Calculated properties

## HfZrSe3Te [C2/m], neutral Hf-on-Zr antisite (next to 6 Se), 36-atom cell, from the pure elements
rMS-RPBEl results
remark: doubtful: it includes the strain energy of another functional's geometry
formation energy: 0.12 eV

## monoclinic SnPt₄S₁₀ [C2/m]
r2SCAN+D3(BJ) results
theoretical widest gap near the Fermi level: 1.117 eV
theoretical gap between filled and empty levels: 1.117 eV

## orthorhombic Sr₂Zn₃ [Cmce]
HSE06 results
remark: doubtful: it includes the strain energy of another functional's geometry
formation energy: -0.16 eV per atom

## ZrGe2 [P6222]
WC results
density of states within about 0.4 eV of the Fermi level: 0.453 states/eV per atom

## Zr4N [Pm-3m], C substituting for N, 1 in 8
r²SCAN results
substitution energy: 2.27 eV

## orthorhombic Ga₄AlPSb₄ [Imm2], V_Sb[0] defect (site 2 of 4), 30-atom cell
HSE06 results
theoretical widest gap near the Fermi level: 0.653 eV
theoretical gap between filled and empty levels: 0.000 eV

## tetragonal IrAu₂Zn₅ [I4/mmm], (100) facet, 6.0 Å film
LDA results
remark: doubtful: it includes the strain energy of another functional's geometry
surface energy: 1.99 J/m²

## monoclinic Tl₃SeF [P2₁/m]
r²SCAN results
theoretical band gap: 0.66 eV

## cubic TaRhCuGa [F4̄3m], (110) facet, 10.8 Å film
PBEsol results
surface energy: 2.05 J/m²

## orthorhombic TaNb₂Mo₃ [Pmma], (001) facet, 9.6 Å film
HSE12s+SOC results
remark: doubtful: it includes the strain energy of another functional's geometry
surface energy: 3.57 J/m²

## monoclinic Zr₈N₂O [C2/m], (010) facet, 3.8 Å film
MACE-MPA-0 (machine-learned potential) results
surface energy: 1.85 J/m²

## Ga3AlP2As2 [Fmm2], neutral As-on-P antisite, 32-atom cell, from the pure elements
HSE06 results
remark: doubtful: it includes the strain energy of another functional's geometry
formation energy: 0.14 eV

## hexagonal Mg₃Zr₄ [P6₃/m], V_Zr[0] defect (next to 3 Mg and 9 Zr), 28-atom cell
r²SCAN results
density of states within about 0.4 eV of the Fermi level: 0.880 states/eV per atom

## cubic ScAgZn₂ [F4̄3m]
PBEsol results
elastic constant C44: 52.26 GPa
Poisson's ratio (Hill average): 0.366

## BaAl2Po4 [I422]
r²SCAN results
elastic constant C33: 53.79 GPa
elastic constant C44: 16.70 GPa
Poisson's ratio (Hill average): 0.252
longitudinal speed of sound in a polycrystal: 2.536 km/s
transverse speed of sound in a polycrystal: 1.460 km/s
elastic Debye temperature: 142.8 K

## monoclinic Al₇InB₂N₄As₆ [Pm]
SevenNet-0 (machine-learned potential) results
remark: doubtful: it relaxed to a cell whose proportions differ from the given one's by over 8%
transverse speed of sound in a polycrystal: 2.198 km/s
elastic Debye temperature: 287.7 K